| Formula | Space group | Case | Functional | Remark | Result |
|---|---|---|---|---|---|
| ordered Na0.5Li0.5In0.5Ga0.5S2 | C2 | - | PBEsol | - | heat of formation -0.9 eV/atom |
| CaMgZn2Se4 | Imm2 | - | vdW-DF3-opt1 | doubtful: it includes the strain energy of another functional's geometry | heat of formation -1.0 eV/atom |
| MgTi2O4 | Cmcm | -1.5% biaxial strain in the (001) plane | r2SCAN | - | maximum first-shell Mg–neighbour separation r_max 2.172 Å; lattice strain perpendicular to the (001) planes 1.047 % |
| PtWS4 | R-3m | on the lattice of PtWSe4 | OFR2 | - | D(E) averaged from about 0.2 eV below to about 0.2 eV above E_F 0.271 states/eV per atom |
| Ca2IrO4 | I4/mmm | - | PBEsol | - | heat of formation -2.0 eV/atom |
| K2CaZrSe4 | P2/m | - | PBEsol | - | calculated minimum direct band gap 0.676 eV |
| Cs2SrSnGeTe4 | Cm | fixed Cs2SrSnGeSe4 cell | HSE06 | - | calculated minimum direct band gap 1.428 eV |
| Zr4NbN4 | I4/m | - | PET-OMAD-S (machine-learned potential) | - | bulk elastic modulus 210 GPa |